amorphous indium-zinc oxide (1:2 In:Zn), Zn atom (bonded to 5 O; 3.85 Å from the defect) at an O vacancy holding one H (charge +1; as H on metal; the missing O was bonded to 3 Zn; nearest metals Zn at 1.7 Å, Zn at 1.8 Å, Zn at 2.7 Å, Zn at 2.9 Å and Zn at 3.2 Å); HSE06 on r²SCAN geometries (remark: such values missed their lab check; a learned potential made the glass); ⁶⁷Zn C_Q 11.9 MHz
amorphous gallium-zinc oxide (1:5 Ga:Zn), Zn atom (bonded to 4 O; 3.86 Å from the defect) at interstitial H (charge -1; as a hydroxyl; nearest metals Zn at 2.5 Å, Zn at 2.5 Å, Zn at 3.3 Å, Zn at 3.4 Å and Zn at 3.6 Å); HSE06 on r²SCAN geometries (remark: such values missed their lab check; a learned potential made the glass; it may ionize in a larger cell; metals trap two of the electrons, and in HSE06 such forms are almost never as stable as charge +1); ⁶⁷Zn C_Q 21.4 MHz
amorphous phase of In-Ga-Zn-O with 1:3:6 cation stoichiometry, Zn atom (bonded to 4 O; 2.54 Å from the defect) at interstitial H (charge -1; as H on metal; nearest metals In at 1.8 Å, Zn at 1.9 Å, Zn at 2.5 Å, Zn at 3.0 Å and Zn at 3.0 Å); HSE06 on r²SCAN geometries (remark: such values missed their lab check; a learned potential made the glass; usually not the lowest form at this charge); ⁶⁷Zn C_Q -19.9 MHz
amorphous gallium-zinc oxide (1:2 Ga:Zn), Zn atom (bonded to 4 O; 3.51 Å from the defect) at an O vacancy holding one H (charge +1; as H on metal; the missing O was bonded to 1 Ga and 3 Zn; nearest metals Ga at 1.8 Å, Zn at 2.0 Å, Zn at 2.3 Å, Zn at 3.1 Å and Ga at 3.4 Å); HSE06 on r²SCAN geometries (remark: such values missed their lab check; a learned potential made the glass; includes a lasting rearrangement of the glass); ⁶⁷Zn C_Q -28.7 MHz
amorphous gallium-zinc oxide (1:1 Ga:Zn), Zn atom (bonded to 4 O at 1.91 to 2.15 Å), defect-free, quenched sample 3; LAK on r²SCAN geometries (remark: such values missed their lab check; a learned potential made the glass); ⁶⁷Zn C_Q 27.1 MHz
amorphous In-Zn oxide (In:Zn = 1:3), Zn atom (neighbours O at 1.99, 2.00 and 2.02 Å; H at 1.55 Å; nearest metal Zn at 2.93 Å; 1.55 Å from the defect) at interstitial H (charge -1; as H on metal; nearest metals Zn at 1.5 Å, Zn at 1.8 Å, Zn at 2.1 Å, Zn at 2.7 Å and Zn at 3.1 Å); LAK on r²SCAN geometries (remark: such values missed their lab check; a learned potential made the glass; usually not the lowest form at this charge); ⁶⁷Zn C_Q -16.1 MHz; quadrupolar asymmetry 0.63
amorphous In-Zn oxide (In:Zn = 1:5), Zn atom (bonded to 4 O; 2.42 Å from the defect) at interstitial H (charge -1; as a hydroxyl; nearest metals Zn at 2.2 Å, Zn at 2.3 Å, Zn at 2.4 Å, Zn at 2.4 Å and Zn at 2.5 Å); HSE06 on r²SCAN geometries (remark: such values missed their lab check; a learned potential made the glass; metals trap two of the electrons, and in HSE06 such forms are almost never as stable as charge +1; includes a lasting rearrangement of the glass; the sign means little, as η is near 1); ⁶⁷Zn C_Q 9.3 MHz
amorphous indium-zinc oxide (2:1 In:Zn), Zn atom (bonded to 5 O; to 4 O without the defect; 2.88 Å from the defect) at interstitial H (charge -1; as a hydroxyl; nearest metals Zn at 2.4 Å, Zn at 2.7 Å, Zn at 2.7 Å, In at 2.8 Å and In at 2.9 Å); DFT (r2SCAN) (remark: such values missed their lab check; a learned potential made the glass; it may ionize in a larger cell; metals trap two of the electrons, and in HSE06 such forms are almost never as stable as charge +1; includes a lasting rearrangement of the glass); ⁶⁷Zn C_Q 17.2 MHz; quadrupolar asymmetry 0.34